Within r²SCAN, CuAl7 [Fmmm] (on the lattice of AgAl7) is found to have a mean distance to the nearest neighbour of 2.796 Å and a mean distance from the Cu site to its 12 nearest neighbours of 2.824 Å.
AlPO4 [P2_1] (+2.4% biaxial strain parallel to (001), zero out-of-plane strain) was studied in HSE06, where its mean distance to the nearest neighbour equals 1.555 Å, its shortest distance from Al to its first shell of neighbours equals 1.728 Å and its longest distance from Al to its first shell of neighbours equals 1.736 Å.
Within r²SCAN, MgPt2In [I4/mmm] (+3% biaxial strain parallel to (001), zero out-of-plane strain) is found to have a mean distance to the nearest neighbour of 2.862 Å, a shortest distance from Mg to its first shell of neighbours of 2.862 Å and a longest distance from Mg to its first shell of neighbours of 3.046 Å.
CsRb2Ir3Se6 [Cm] (on the lattice of CsRb2Ir3S6) was studied in HSE06, where its mean distance to the nearest neighbour equals 2.629 Å and its mean distance from the Se site to its 3 nearest neighbours equals 2.461 Å.